When V_O defect in amorphous InGaZnO4 with a low density of 5.24 g/cm³ (168-atom sample no. 6) is calculated with HSE06 + transition-state theory with r²SCAN prefactors (remark: a learned potential made the glass; not checked against measurements; corrected for the glass's own relaxation), the log10 of the defect's diffusivity in cm²/s (charge +2, at 100 °C) is -24.6, the log10 of the defect's diffusivity in cm²/s (charge +2, at 200 °C) is -19.4, the log10 of the defect's diffusivity in cm²/s (charge +2, at 300 °C) is -16.1 and the log10 of the defect's diffusivity in cm²/s (charge +2, at 400 °C) is -13.8.